Q: What does PBE0-D3(BJ) on r2SCAN+rVV10 geometries give for the reaction Si-Si + NH3 → Si-NH2 + H-Si of one molecule with one Si-Si bond in Si-rich a-SiN:H with 13 at.% H (Si52N56H16 model) (cleaving one typical 2.34 Å bond, attacked Si center with 3 N and 1 Si ligands, leaving Si with 2 N and 2 Si, angles to the bond at the leaving atom 98°, 118° and 121°) (remark: the glass is a bond-switching model)?
A: The calculated E_g (Γ point, unreacted cell without the molecule) is 4.08 eV, the calculated supercell band gap at Γ with the unreacted molecule nearby is 4.15 eV and the calculated zone-center band gap of the reacted supercell is 4.10 eV.

Task: estimate the PBE0-D3(BJ) on r2SCAN+rVV10 geometries result for the reaction Ge-Ge + HF → Ge-F + H-Ge of one molecule with one Ge-Ge bond in amorphous-phase GeSe (cleaving one typical 2.53 Å bond, attacked Ge center with 2 Se and 2 Ge ligands, leaving Ge with 2 Se and 2 Ge, angles to the bond at the leaving atom 95°, 108° and 139°) (remark: a learned potential made the glass).
Answer: calculated E_g (Γ point, unreacted cell without the molecule) 1.99 eV, calculated supercell band gap at Γ with the unreacted molecule nearby 1.99 eV, calculated supercell bandgap at the Γ point in the transition state 1.68 eV and calculated zone-center band gap of the reacted supercell 1.75 eV

Task: estimate the PBE0-D3(BJ) on r2SCAN+rVV10 geometries result for the reaction Si-Si + HBr → Si-Br + H-Si of one molecule with one Si-Si bond in hydrogenated amorphous silicon, with 10% H (modelled as H12Si108) (at one 2.31 Å bond picked as typical, with the attacked Si bonded to 4 Si, and the leaving Si to 4 Si at angles of 100°, 103° and 109° to the bond) (remark: a learned potential made the glass).
Answer: calculated E_g (Γ point, unreacted cell without the molecule) 2.33 eV

Q: What does PBE0-D3(BJ) on r2SCAN+rVV10 geometries give for the reaction Hf-O + NH3 → Hf-NH2 + H-O of one molecule with one Hf-O bond in amorphous-phase Hf2Si2O5N2 (at one representative 2.03 Å Hf–O bond, attacked Hf coordinated by 5 O and 1 N, leaving O by 1 Si and 2 Hf at 84° and 131° to that bond) (remark: a learned potential made the glass; the attacked bond doesn't fully break)?
A: The calculated supercell bandgap at the Γ point in the transition state is 5.23 eV and the calculated zone-center band gap of the reacted supercell is 5.23 eV.

Q: What does PBE0-D3(BJ) on r2SCAN+rVV10 geometries give for the reaction Si-O + HCl → Si-Cl + H-O of one molecule with one Si-O bond in amorphous-phase Zn2SiO4 (at one 1.66 Å bond picked for a low transition state and for a low product, with the attacked Si bonded to 4 O, and the leaving O to 1 Si and 2 Zn at angles of 125° and 130° to the bond) (remark: a learned potential made the glass)?
A: The calculated E_g (Γ point, unreacted cell without the molecule) is 4.85 eV.

Task: estimate the PBE0-D3(BJ) on r2SCAN+rVV10 geometries result for the reaction Si-CH3 + HBr → Si-Br + CH4 of one molecule with one Si-CH3 bond in hydrogenated amorphous SiC with 42 atomic percent hydrogen (simulated as Si40C44H60) (single typical site, bond length 1.86 Å, first shell of target Si: 4 C, of leaving C: 3 H and 1 Si, angles to the bond at C: 107°, 113°, 114°) (remark: the glass is a bond-switching model).
Answer: calculated E_g (Γ point, unreacted cell without the molecule) 4.35 eV, calculated supercell band gap at Γ with the unreacted molecule nearby 4.34 eV and calculated zone-center band gap of the reacted supercell 4.42 eV

Q: What does r2SCAN+rVV10 give for the reaction Ta-N + H2 → Ta-H + H-N of one molecule with one Ta-N bond in amorphous-phase Ta3N5 (attack at Ta 6-fold coordinated by N, leaving N 3-fold coordinated by Ta at 94° and 172° to the reacting bond, one 2.2 Å bond chosen for low TS and product energies) (remark: a learned potential made the glass; the attacked bond doesn't fully break)?
A: The calculated supercell bandgap at the Γ point in the transition state is 1.60 eV and the calculated zone-center band gap of the reacted supercell is 1.67 eV.